Computed values

ScRuPdZn (space group Pmmm) by r2SCAN meta-GGA -> partial DOS of Sc 3d states at EF per eV and Sc atom 0.24, partial DOS of Ru 4d states at EF per eV and Ru atom 0.66, partial DOS of Pd 4d states at EF per eV and Pd atom 0.11, partial DOS of Zn 3d states at EF per eV and Zn atom 0.015
YPt4ZnAl2 (space group R-3m) by r2SCAN meta-GGA -> partial DOS of Y 4d states at EF per eV and Y atom 0.50, partial DOS of Pt 5d states at EF per eV and Pt atom 0.15, partial DOS of Zn 3d states at EF per eV and Zn atom 0.010, partial DOS of Al 3p states at EF per eV and Al atom 0.32
BaSn3Ge (space group Cm) by r2SCAN meta-GGA -> partial DOS of Ba 5d states at EF per eV and Ba atom 0.32, partial DOS of Sn 5s states at EF per eV and Sn atom 0.067, partial DOS of Sn 5p states at EF per eV and Sn atom 0.29, partial DOS of Ge 4s states at EF per eV and Ge atom 0.072, partial DOS of Ge 4p states at EF per eV and Ge atom 0.23
LaPtCuSi2 (space group I-4m2) by r2SCAN meta-GGA -> partial DOS of La 5d states at EF per eV and La atom 0.51, partial DOS of La 4f states at EF per eV and La atom 0.080, partial DOS of Pt 5d states at EF per eV and Pt atom 0.27, partial DOS of Cu 3d states at EF per eV and Cu atom 0.13, partial DOS of Si 3p states at EF per eV and Si atom 0.29
Y2AgAu (space group P4/mmm) by r2SCAN meta-GGA -> partial DOS of Y 4d states at EF per eV and Y atom 0.71, partial DOS of Ag 4d states at EF per eV and Ag atom 0.059, partial DOS of Au 5d states at EF per eV and Au atom 0.070
Y2MgAu3Zn4 (space group P-4m2) by r2SCAN meta-GGA -> partial DOS of Y 4d states at EF per eV and Y atom 0.96, partial DOS of Au 5d states at EF per eV and Au atom 0.071, partial DOS of Zn 3d states at EF per eV and Zn atom 0.008
LaCuZnIn (space group F-43m) by r2SCAN meta-GGA -> partial DOS of La 5d states at EF per eV and La atom 0.53, partial DOS of La 4f states at EF per eV and La atom 0.15, partial DOS of Cu 3d states at EF per eV and Cu atom 0.064, partial DOS of Zn 3d states at EF per eV and Zn atom 0.007, partial DOS of In 5s states at EF per eV and In atom 0.077, partial DOS of In 5p states at EF per eV and In atom 0.33
CoNi3Zn (space group P21/m) by r2SCAN meta-GGA -> partial DOS of Co 3d states at EF per eV and Co atom 1.05, partial DOS of Ni 3d states at EF per eV and Ni atom 0.95, partial DOS of Zn 3d states at EF per eV and Zn atom 0.020
Sr2IrAl (space group R3m) by r2SCAN+rVV10 -> partial DOS of Sr 4d states at EF per eV and Sr atom 0.54, partial DOS of Ir 5d states at EF per eV and Ir atom 0.33, partial DOS of Al 3p states at EF per eV and Al atom 0.42
Ba2Au4Ga3Sn (space group P-4m2) by r2SCAN meta-GGA -> partial DOS of Ba 5d states at EF per eV and Ba atom 0.70, partial DOS of Au 5d states at EF per eV and Au atom 0.12, partial DOS of Ga 4s states at EF per eV and Ga atom 0.081, partial DOS of Ga 4p states at EF per eV and Ga atom 0.82, partial DOS of Sn 5s states at EF per eV and Sn atom 0.056, partial DOS of Sn 5p states at EF per eV and Sn atom 0.48
TiW4Si10 (space group I4/mmm) by r2SCAN meta-GGA -> partial DOS of Ti 3d states at EF per eV and Ti atom 0.82, partial DOS of W 5d states at EF per eV and W atom 0.25, partial DOS of Si 3p states at EF per eV and Si atom 0.050
BaZnGaAl2 (space group I4mm) by r2SCAN meta-GGA -> partial DOS of Ba 5d states at EF per eV and Ba atom 0.49, partial DOS of Zn 3d states at EF per eV and Zn atom 0.014, partial DOS of Ga 4s states at EF per eV and Ga atom 0.013, partial DOS of Ga 4p states at EF per eV and Ga atom 0.38, partial DOS of Al 3p states at EF per eV and Al atom 0.33
Y2Ru3Pt (space group R-3m) by r2SCAN meta-GGA -> partial DOS of Y 4d states at EF per eV and Y atom 0.19, partial DOS of Ru 4d states at EF per eV and Ru atom 0.79, partial DOS of Pt 5d states at EF per eV and Pt atom 0.11
Nb2V3Mn (space group P63/mmc) by r2SCAN meta-GGA -> partial DOS of Nb 4d states at EF per eV and Nb atom 0.34, partial DOS of V 3d states at EF per eV and V atom 0.51, partial DOS of Mn 3d states at EF per eV and Mn atom 0.43
LaPd4Si12 (space group Im-3) by r2SCAN meta-GGA -> partial DOS of La 5d states at EF per eV and La atom 0.33, partial DOS of La 4f states at EF per eV and La atom 0.19, partial DOS of Pd 4d states at EF per eV and Pd atom 0.096, partial DOS of Si 3p states at EF per eV and Si atom 0.56
SrNiCuAl5 (space group Imm2) by r2SCAN meta-GGA -> partial DOS of Sr 4d states at EF per eV and Sr atom 0.26, partial DOS of Ni 3d states at EF per eV and Ni atom 0.29, partial DOS of Cu 3d states at EF per eV and Cu atom 0.063, partial DOS of Al 3p states at EF per eV and Al atom 0.23